Computed values

Formula, Space group, System, Theory, Remark, Result
cubic Al₄Sb₃As, No. 215, "substitutional gold impurity at the aluminum site (Au_Al), an ordered alloy, with the pure elements as reservoirs", HSE06, not checked against measurements, formation energy with Fermi level in mid gap 1.83 eV; most stable charge with Fermi level in mid gap -1 e; formation energy with Fermi level at valence band top (charge 0) 2.11 eV; formation energy with Fermi level at valence band top (charge -1) 2.54 eV; formation energy with Fermi level at valence band top (charge -2) 3.44 eV
the aqueous reaction H3PO4 + Al(OH)2(AsH2)(H2O) → P(O)(OH)2(OAl(OH)2(H2O)) + AsH3, -, "undissociated molecules at 1 mol/L in pure water, no explicit solvent", ωB97M-V/SMD//B3LYP-D4, checked against only a few measurements, Gibbs energy of reaction at 25 °C -123.5 kJ/mol; electronic energy of reaction -130.4 kJ/mol
a-InGaZnO (In:Ga:Zn = 2:1:3), -, "Zn atom (bonded to 4 O at 1.92 to 2.10 Å), defect-free, quenched sample 7", LAK on r2SCAN geometries, such values missed their lab check; a learned potential made the glass, quadrupole coupling C_Q of ⁶⁷Zn 29.6 MHz
gas-phase ion-pair formation e⁻ + SiH2(NMe2) → SiH2⁻ + NMe2⁺ (rearranged) + e⁻, -, -, CCSD(T)//ωB97X-D3(BJ), not checked against measurements, thermochemical threshold energy at 0 K 7.64 eV
cubic Sc2O3, Ia-3, "Mn on Sc's site, on the 8a site with 6 O neighbours at a mean 2.12 Å, in the growth that favours it most, with chemical potentials relative to the elements of -2.97 eV for Mn and -7.13 eV for Sc", r2SCAN with HSE06 band edges, not checked against measurements, formation energy with Fermi level at valence band top (charge +1) -2.13 eV; formation energy with Fermi level at valence band top (charge 0) 0.53 eV; formation energy with Fermi level at valence band top (charge -1) 3.80 eV; formation energy with Fermi level in mid gap 0.53 eV
"substrate-free ZrO₂ film 6 cation layers thick, cut parallel to the (001) plane of the tetragonal P42/nmc crystal", -, "indexed on a 3.6 × 3.6 × 5.2 Å cell, with 2 HF taken up on each face per 26 Å² cell", LDA on r2SCAN+rVV10 geometries, not checked against measurements; the bare film is only metastable; it may have no barrier to the lower form; only metastable, "energy change from the bare film (per HF taken up, negative if favorable) -2.019 eV"
wurtzite gallium mononitride, No. 186, "complex of a substitutional germanium impurity at the gallium site and a substitutional lithium impurity at the gallium site (Ge_Ga–Li_Ga), charge +1, spin 1, about C1 symmetry, nucleus: Li with 4 N at 1.92 to 2.33 Å, part of the defect, 2.33 Å from the atom with the most spin", HSE06, -, isotropic ⁷Li hyperfine coupling a -2.64 MHz; axial ⁷Li hyperfine coupling b (A∥ = a + 2b) -1.57 MHz; quadrupole coupling eQVzz/h of ⁷Li 0.37 MHz; field-gradient asymmetry η 0.50; net spin on the atom (in its Voronoi cell) 0.065 electrons; net p spin on the atom (in its PAW sphere) 0.006 electrons
"H loss from Ru(C₆H₆)(chd)* to give Ru(cyclo[CCHCHCHCHCH])(chd)*, with H left adsorbed, on Ru(0001) already covered by 7.5 adsorbed CO per nm²", -, "1.59 nm² cell, chd: 1,3-cyclohexadiene", RPBE//rev-vdW-DF2, "the reactant is unbound in this method, so this means little", activation barrier from the adsorbed reactant 0.62 eV
"MoS₂ (2H polytype, P63/mmc) containing 5.8×10²⁰ P atoms per cm³ on 1.56% of its S lattice sites", -, "bulk layered crystal, periodic array of neutral dopants, at the undoped r2SCAN+rVV10 lattice, no spin-orbit coupling", r2SCAN on r2SCAN+rVV10 geometries, the same calculation in HSE06 missed its lab check, optical effective mass (undoped host with as many holes in rigid bands) 0.845 m_e; unscreened plasma energy (undoped host with as many holes in rigid bands) 0.970 eV
otherwise H-saturated 3C-SiC(001)-2×1 slab, -, "reaction CH3Cl(g) → CH3* + Cl* (dissociative adsorption) at the two atoms of one dimer (bare Si and bare Si), 1.52 nm² cell", r2SCAN+rVV10, -, zero-point correction to the activation barrier (from the adsorbed state) -0.08 eV; zero-point correction to the transition-state energy (relative to the separated reactants) -0.03 eV; zero-point correction to the adsorption energy before reaction 0.05 eV; zero-point correction to the reaction energy (from the separated reactants to the product) 0.07 eV
Nb4N3, I4/mmm, "interstitial Cl, under 1 bar of Cl2, if no compound forms", r2SCAN, not checked against measurements, log10 of the solubility in Cl atoms per host atom (100 °C) -39.8; log10 of the solubility in Cl atoms per host atom (400 °C) -24.5; log10 of the solubility in Cl atoms per host atom (800 °C) -17.4
bare TiN (100) substrate, -, "Si atom (in H6NSi2; bonded to 3 H and N; one of 2 alike) of the adsorbed product of the step SiH3(NSi2H6) → SiH3* + NSi2H6*, coverage 0.86 per nm²", RPBE ΔSCF on r2SCAN+rVV10 geometries, not checked against measurements; the program warned about the relaxation's electronic state; the product may have lower forms, "core-level Si 2p3/2 binding-energy shift (relative to Si bonded to 3 H and N in gaseous SiH3(NSi2H6), after adding the adsorbate-free surface's work function) -2.83 eV"
a-InGaZnO (In:Ga:Zn = 10:1:1), -, "O atom (bonded to 4 In; 3.47 Å from the defect) at interstitial H (charge -1; as H on metal; nearest metals In at 1.7 Å, Zn at 2.2 Å, Ga at 3.0 Å, In at 3.1 Å and In at 3.5 Å)", r2SCAN, such values missed their lab check; a learned potential made the glass; usually not the lowest form at this charge; includes a lasting rearrangement of the glass, quadrupole coupling C_Q of ¹⁷O 2.33 MHz; field-gradient asymmetry η 0.78
a-InZnO (In:Zn = 2:1), -, "12 non-hydroxyl O atoms (those within 4 Å of the defect) at interstitial H (charge -1; as a hydroxyl; nearest metals In at 2.4 Å, In at 2.7 Å, In at 2.7 Å, In at 2.8 Å and Zn at 2.8 Å)", r2SCAN, "not checked against measurements; a learned potential made the glass; the structure isn't a minimum in HSE06; it may ionize in a larger cell; metals trap two of the electrons, and in HSE06 such forms are almost never as stable as charge +1; without the cell's charged background, about 0.2 eV higher per unit of positive charge", mean initial-state O 1s binding-energy shift (relative to the same atoms without the defect) -0.10 eV
a-GaZnO (Ga:Zn = 1:1), -, "Ga atom (bonded to 4 O at 1.84 to 1.86 Å), defect-free, quenched sample 8", LAK on r2SCAN geometries, such values missed their lab check; a learned potential made the glass, quadrupole coupling C_Q of ⁷¹Ga 8.4 MHz
(0001) face of beta-Si₃N₄ carrying 6.0 NH₂ sites and 6.0 NH sites per nm², -, "band of the C-C stretch of CH2 bonded to C and Si (mixed with the rock of CH3 bonded to C; the higher in wavenumber of 2 such; one mode per cell) at the reacting site after the step N-H* + Si(nPr)(OMe)3 → N-Si(nPr)(OMe)2* + MeOH, 1.5 nm² cell", r2SCAN+rVV10, the product may have lower forms, mean length of the stretching bonds 1.531 Å; Cartesian force constant between the bond's two atoms (along the bond) 16.9 eV/Å²; share of the named motion in the band 39 %